Q: What does r2SCAN+rVV10 give for an MFM capacitor at 0 V (ferroelectric: tetragonal P4mm PbTiO₃ (001), both electrodes: Au (001)) (17 cation planes (PbO termination), fcc Au in-plane strained to match the film, abrupt single-domain, layers numbered from the interface P points away from) (remark: not checked against measurements; the electrode is strained by up to 5.7%)?
A: The out-of-plane polar displacement of cations relative to anions in cation layer 1 is 0.35 Å, the out-of-plane polar displacement of cations relative to anions in cation layer 2 is 0.20 Å, the out-of-plane polar displacement of cations relative to anions in cation layer 3 is 0.33 Å, the out-of-plane polar displacement of cations relative to anions in cation layer 4 is 0.24 Å, the out-of-plane polar displacement of cations relative to anions in cation layer 5 is 0.31 Å and the out-of-plane polar displacement of cations relative to anions in cation layer 6 is 0.25 Å.

Task: estimate the RPBE//rev-vdW-DF2 result for the reaction CCCC* → 2 C2* on Sc/Si-terminated ScSi(010) (axes c < a < b) (remark: not checked against measurements).
Answer: reaction energy E_rxn, non-interacting separate adsorbates -0.10 eV

Q: What does r2SCAN meta-GGA give for Si on Sb's site next to a vacancy of Sb in zinc-blende GaSb in F-43m (charge 0, C1 symmetry, atom: the defect's Si, with 4 Ga as neighbours)?
A: The on-site force constant along the stiffest axis (all other atoms fixed) is 11.7 eV/Å², the middle eigenvalue of the on-site force-constant matrix with all other atoms held fixed is 11.0 eV/Å² and the minimum principal value of the onsite force-constant tensor Φ_ii (all other atoms clamped) is 8.29 eV/Å².

Q: What does r2SCAN+rVV10 on r2SCAN geometries give for an Rh atom inserted into amorphous Y₂Si₂O₇ (charge state +1, E_F at midgap, averaged over the lowest-energy site of each cell) (remark: not checked against measurements; a learned potential made the glass)?
A: The heat of solution relative to bulk Rh is 2.30 eV and the E_sol (ref. free Rh atom) is -3.49 eV.

Q: What does HSE06 on r2SCAN geometries give for an O atom (bonded to 3 In and 1 Ga; 3.32 Å from the defect) at an O vacancy (charge 0; the missing O was bonded to 2 In, 1 Ga and 1 Zn; nearest metals In at 1.4 Å, Ga at 1.7 Å, In at 2.5 Å, Zn at 2.6 Å and In at 3.5 Å) in amorphous phase of In-Ga-Zn-O with 10:1:1 cation stoichiometry (remark: such values missed their lab check; a learned potential made the glass)?
A: The ¹⁷O C_Q is 3.56 MHz.

Task: estimate the r2SCAN molecular dynamics result for the recoil ejection of HfF2 from the surface of originally bare monoclinic HfO₂(-111) on which O has been replaced by 2 F at 10.7 per nm² (10.88 eV recoil of HfF₂ as a whole along the outward surface normal, 4 Hf-F bonds to the surface, Hf 1.63 Å below the highest atom, 1.31 nm² cell, 0 K, single trajectory, departing fragment = kicked atoms plus any ligands still attached, minus any atoms that broke away) (remark: may be off, as the trajectory didn't conserve energy well).
Answer: magnetization inside the outgoing fragment's atomic spheres at 179.97 fs 0.00 μB

Task: estimate the HSE06 hybrid DFT result for a vacant O site near the interface of the Hf₀.₅Zr₀.₅O₂/SiO₂ stack on the (001) face of Si (1.3 Å deep in a-SiO₂ on the lower Si(001) face, interface 4, 2 Si neighbours) (remark: one site in one model; one charge is only metastable; this method missed its lab check).
Answer: ε(+1/0) − E_VBM, Si -0.94 eV, trap depth below the Si conduction band, +1/0 transition 2.07 eV, +1/0 trap level above the valence band edge of amorphous Hf₀.₅Zr₀.₅O₂ 2.35 eV, (+1/0) charge transition level below the CBM of amorphous Hf₀.₅Zr₀.₅O₂ 2.96 eV, +1/0 trap level above the valence band edge of amorphous SiO₂ 2.85 eV and (+1/0) charge transition level below the CBM of amorphous SiO₂ 4.62 eV

Q: What does HSE06 hybrid DFT give for Ga on Al's site next to Hf on Al's site in θ-Al2O3 in C2/m (in its lowest form at each charge) (remark: not checked against measurements)?
A: The change in defect formation energy at -1.5% volumetric strain under hydrostatic deformation, charge state -1, Fermi level at the VBM is 262 meV, the change in defect formation energy at +1.5% volumetric strain under hydrostatic deformation, charge state -1, Fermi level at the VBM is -257 meV, the formation energy at -2% (001) biaxial strain relative to the unstrained crystal, charge state -1, Fermi level at the valence band maximum is 420 meV, the change in defect formation energy at -1% strain under uniaxial stress along [100], charge state -1, Fermi level at the VBM is 27 meV and the change in defect formation energy at +1% strain under uniaxial stress along [100], charge state -1, Fermi level at the VBM is -22 meV.

Q: What does HSE06 on r2SCAN geometries give for substitutionally Ta-doped MgZnO₂ (Pmc21, 6.25% of Mg sites, 1.3×10²¹ cm⁻³) (ordered alloy, periodic array of neutral dopants, at the undoped r2SCAN lattice, site symmetry 1, no spin-orbit coupling) (remark: not checked against measurements; another form is close in energy, and other methods may prefer it)?
A: The average energy of the resonant Ta d level in the conduction band (VBM = 0) is 6.12 eV, the bottom of the Ta d level in the conduction band, measured from the valence band maximum is 5.61 eV, the top of the Ta-derived d level resonant in the conduction band, referenced to E_v is 6.66 eV, the Ta d-level filling in the conduction band is 0.0 % and the Ta contribution to the Ta d-derived level in the conduction band is 52 %.

Q: What does r2SCAN+rVV10 on rev-vdW-DF2 geometries give for an ordered monolayer of the carboxylic acid C13H26O2 (R-COOH → RCOO* + H*, R = dodecyl, H* on a surface anion) on bare RuO2(110) (2.55 molecules per nm², 1 per cell) (remark: not checked against measurements; r2SCAN+rVV10's magnetism here may be an artefact)?
A: The work function of the surface without the monolayer is 5.60 eV.

Q: What does r2SCAN on HSE06 geometries give for a zirconium–zinc defect pair (Zr_Al–Zn_Al) in AlN (aluminium nitride) (charge -1, spin 1/2, about Cs symmetry, nucleus: Al with 4 N at 1.84 to 1.90 Å, 3.26 Å from the atom with the most spin, mean of 2 alike) (remark: the isotropic part lacks core polarization)?
A: The a_iso(²⁷Al) is 15.6 MHz and the ²⁷Al anisotropic hyperfine constant b (A∥ = a + 2b) is 1.24 MHz.

Task: estimate the HSEsol result for a scandium–fluorine defect pair (Sc_Hf–F_O) in ordered Hf₀.₅Zr₀.₅O₂ in #7 (alloy with ordered site occupancies, energetically preferred defect structure taken separately for each charge) (remark: not checked against measurements).
Answer: (0/-) thermodynamic transition level above the valence band edge 5.52 eV, d(E_T − E_V)/dp, 0/-1 level 18 meV/GPa and ∂(E_CBM − ε(0/-1))/∂P -4 meV/GPa

Task: estimate the PBEsol on HSE06 geometries result for a gallium–gold defect pair (Ga_Si–Au_Si) in Si (elemental silicon) (charge 0, spin 1, about C3v symmetry, nucleus: Si with 4 Si at 2.35 to 2.36 Å, 5.94 Å from the atom with the most spin, mean of 6 alike) (remark: the ground state is unsure; the isotropic part lacks core polarization).
Answer: isotropic ²⁹Si hyperfine parameter A_iso -9.33 MHz and silicon-29 dipolar hyperfine coupling constant (A∥ − A_iso)/2 -2.07 MHz

Q: What does transition-state theory with Eckart tunneling on ωB97M-V//ωB97X-D3(BJ) give for the gas-phase ligand exchange MoH2(EtCp)2 + Zn(C2H5)2 → MoH(C2H5)(EtCp)2 + ZnH(C2H5) (remark: not checked against measurements)?
A: The log10 of the high-pressure-limit rate constant (cm³ molecule⁻¹ s⁻¹) at 100 °C is -43.0, the log10 of the high-pressure-limit rate constant (cm³ molecule⁻¹ s⁻¹) at 200 °C is -37.4, the log10 of the high-pressure-limit rate constant (cm³ molecule⁻¹ s⁻¹) at 300 °C is -33.7 and the log10 of the high-pressure-limit rate constant (cm³ molecule⁻¹ s⁻¹) at 400 °C is -31.1.

Q: What does HSE06 hybrid DFT give for a molybdenum interstitial in orthorhombic diantimony triselenide (chemical potentials referenced to the elemental phases) (remark: a lower state may be missing; an unsure finite-size correction; a hybrid suits this metal reservoir poorly; not checked against measurements)?
A: The formation energy (charge +6, Fermi level at VBM) is -2.02 eV.

Task: estimate the ωB97M-V//ωB97X-D3(BJ) result for gaseous Nb(SiMe3)Cl4 (name: tetrachloro(trimethylsilyl)niobium).
Answer: Nb 4d AO contribution to the ionized MO (vertical ionization) 38 %, Si 3p AO contribution to the ionized MO (vertical ionization) 23 %, Cl 3p AO contribution to the ionized MO (vertical ionization) 17 %, C 2p AO contribution to the ionized MO (vertical ionization) 9 %, H 1s AO contribution to the ionized MO (vertical ionization) 4 % and fraction of the orbital vacated by vertical ionization not spanned by the occupied free-atom shells 4 %

Q: What does PBE0-D3(BJ)/SMD//B3LYP-D4 give for the hydrolytic cleavage of the Si–O bond in aqueous Si(OH)₃-OH (1 extra explicit H2O, pure water with no added etchant, stepwise via adduct) (remark: this method missed its lab check)?
A: The ΔG‡ at 25 °C (maximum rise in G from the reactants or any prior minimum) is 101.8 kJ/mol and the log10 of the per-bond transition state theory rate in s⁻¹ at 25 °C in pure H2O is -5.0.

Q: What does HISS give for H-containing Au_Si complex near the interface of HfO₂/SiO₂ on Si₀.₇₅Ge₀.₂₅(001) coherently strained to Si (depth 3.0 Å in Si₀.₇₅Ge₀.₂₅ from interface 1, upper Si₀.₇₅Ge₀.₂₅(001)/SiO₂ interface) (remark: one site in one model; not checked against measurements)?
A: The trap energy E_T − E_V for the 0/-1 transition, with respect to the Si₀.₇₅Ge₀.₂₅ valence band is 0.66 eV.

Q: What does harmonic transition-state theory on r2SCAN+rVV10//rev-vdW-DF2 give for the decomposition of BH₃* to BH₂* + H* over Mo(110) in the presence of coadsorbed cyclopentadienyl (Cp) at 2.3 nm⁻² (cell cross-section 1.75 nm^2) (remark: the same calculation in rev-vdW-DF2 missed its lab check on clean surfaces' barriers; the barrier may be too high, as the path starts above the reactants' lowest state)?
A: The log10 of the rate constant of the forward reaction in s⁻¹ at 200 °C is 8.5, the log10 of the rate constant of the forward reaction in s⁻¹ at 300 °C is 9.4, the log10 of the rate constant of the forward reaction in s⁻¹ at 400 °C is 10.1 and the 300 °C reverse rate constant per site at unit coverages, log10(k/s⁻¹) is 6.2.

Task: estimate the LDA on r2SCAN+rVV10 geometries result for a wurtzite-phase AlN(0001) layer between two platinum (111) contacts held at the same potential (8 cation planes thick, fcc Pt strained to fit the film, abrupt single-domain model, with 1/3 N removed and 1/3 O added for each outermost cation at its top interface, polarized toward the top interface) (remark: not checked against measurements; an electrode reconstructed; an electrode reconstructed in the reference capacitor; includes any change in the interface's reconstruction).
Answer: change in total energy upon N replacement at the stoichiometric interface, relative to N₂ and O₂ at 0 K, uncorrected -3.23 eV per N replaced

Q: What does scalar-relativistic r2SCAN give for a two-atom system of uncharged Re and Tl in free space (lowest-energy state found, classical scattering from the repulsive branch, Tl incident on Re at rest, as a function of laboratory energy) (remark: not checked against measurements)?
A: The S_n(E = 210 eV) is 623 eV Å², the S_n(E = 629 eV) is 1220 eV Å², the S_n(E = 2098 eV) is 2400 eV Å² and the S_n(E = 6293 eV) is 4210 eV Å².

Task: estimate the r2SCAN molecular dynamics result for the recoil ejection of Cl from the surface of rearranged form of amorphous Si3N4 with NH2 and NH, then modified (added HCl: 0.9 per nm²) (kick along the outward normal to the Cl atom, which has 1 Cl-Si bond to the surface and lies 0.42 Å below the highest atom, 1.16 nm² cell at 0 K, one trajectory after a recoil of 6.127 eV) (remark: the fragment may still share charge with the slab where its flight was stopped; a learned potential made the glass).
Answer: F_restoring on Cl at t = 10.3 fs 2.55 eV/Å, F_restoring on Cl at t = 19.3 fs 2.25 eV/Å, F_restoring on Cl at t = 31.3 fs 1.67 eV/Å, F_restoring on Cl at t = 44.8 fs 1.15 eV/Å and F_restoring on Cl at t = 59.8 fs 0.63 eV/Å

Q: What does ωB97M-V/C-PCM//B3LYP-D4 give for the GeH₂(OH)-SiH₃ + H₂SO₅ reaction in water (Ge–Si bond oxidation, cluster model of SiGe) (microsolvated by 3 additional waters, 1 M etchant with its components preassociated, oxidation via a stepwise route) (remark: this method missed its lab check; the change with temperature is unreliable; ωB97M-V's barriers for Ge and SiGe are far above those from measured etch rates)?
A: The log10 k (Eyring, per bond, k in s⁻¹, 80 °C, 1 M preassociated etchant) is -0.9 and the log10 k (Eyring, per bond, k in s⁻¹, 130 °C, 1 M preassociated etchant) is -0.4.

Task: estimate the optB88-vdW//rev-vdW-DF2 result for the reaction 9 W(s) + WH2Cp2(g) → 10 WC(s) + 6 H2(g) (remark: this method missed its lab check, putting depositions too far uphill).
Answer: electronic contribution to the reaction energy -6.27 eV, Gibbs reaction energy at 200 °C, all gases at 1 bar each -9.92 eV, Gibbs reaction energy at 300 °C, all gases at 1 bar each -10.41 eV and Gibbs reaction energy at 400 °C, all gases at 1 bar each -10.90 eV

Q: What does r2SCAN meta-GGA give for a Ga atom (bonded to 4 O; 1.65 Å from the defect) at an O vacancy (charge +2; the missing O was bonded to 2 In and 1 Ga; nearest metals Ga at 1.7 Å, In at 2.1 Å, In at 2.3 Å, In at 3.2 Å and Ga at 3.3 Å) in amorphous phase of In-Ga-Zn-O with 3:1:1 cation stoichiometry (remark: such values missed their lab check; a learned potential made the glass)?
A: The ⁷¹Ga quadrupole coupling constant (C_Q) is 19.1 MHz and the asymmetry η_Q of the quadrupole coupling tensor is 0.58.

Task: estimate the LAK on r2SCAN geometries result for an In atom (bonded to 5 O at 2.07 to 2.27 Å) in amorphous In-Ga oxide (In:Ga = 1:2) (defect-free, quenched sample 7) (remark: such values missed their lab check, which had only other elements; a learned potential made the glass).
Answer: ¹¹⁵In C_Q 298 MHz

Q: What does PBEsol on r2SCAN+rVV10 geometries give for a shorted capacitor of wurtzite GaN (0001) between SrO-ended SrVO3(001) electrodes (8 cation planes thick, cubic perovskite SrVO3 strained to fit the film, abrupt single-domain model) (remark: the same calculation in HSE06 missed its lab check; an electrode reconstructed; sensitive to spin; carriers spilled into the film in r2SCAN+rVV10, so barriers and fields reflect a pinned band edge, not the interface; in GaN, electron barriers came out too high and hole barriers too low)?
A: The electron Schottky barrier height with polarization pointing away from the interface is 2.21 eV, the electron barrier Φ_e at the interface with positive bound polarization charge is -0.55 eV, the hole SBH at the interface on the tail side of the polarization vector is -0.31 eV and the Schottky barrier for holes Φ_Bp (P toward the contact) is 2.45 eV.

Task: estimate the r2SCAN meta-GGA result for TaAl₃ (tantalum trialuminide) in #139 (D0₂₂ lattice under isotropic (hydrostatic) tension) (remark: not checked against measurements).
Answer: ideal strength under isotropic triaxial tension (first maximum of the Cauchy stress) 24.6 GPa, mean linear engineering strain at peak stress 16 % and σ_ideal/(3B) 0.057

Q: What does CCSD(T)//ωB97X-D3(BJ) give for the gas-phase proton-transfer reaction Ru(OH)F₄ + H₂O → Ru(OH)₂F₃ + HF (remark: the same calculation in ωB97M-V missed its lab check on activation energies; the saddle lies below the separated products; its basis overbinds saddles with such heavy atoms, so the barrier is probably too low)?
A: The 298 K activation enthalpy along the spin-quartet route from the free reactants is -56.3 kJ/mol.

Task: estimate the r2SCAN meta-GGA result for substitutional Ga on the Zr site in amorphous ZrB₂ (averaged over the different sites) (remark: not checked against measurements; a learned potential made the glass; only 2 sites gave a value; sites were chosen for an easy hop of the host's atom).
Answer: energy barrier for hopping into an adjacent Zr vacancy 0.35 eV

Task: estimate the RPBE//rev-vdW-DF2 result for the reaction Al(acac)Cl2* → AlCl2* + acac* on Al/Cu-terminated θ-CuAl2(101) (acac: acetylacetonate) (remark: this method puts whole depositions too far uphill).
Answer: reaction energy E_rxn, non-interacting separate adsorbates -0.19 eV

Task: estimate the r2SCAN meta-GGA result for rutile GeO₂ (P42/mnm) with a 4.17% Si fraction on the Ge sublattice (1.5×10²¹ cm⁻³) (periodic dopants in the neutral charge state, lattice vectors of the r2SCAN-relaxed undoped host, spin-orbit effects omitted) (remark: not checked against measurements).
Answer: theoretical E_g (undoped host) 2.453 eV and theoretical gap between occupied and unoccupied bands of the doped supercell at the sampled k-points 2.456 eV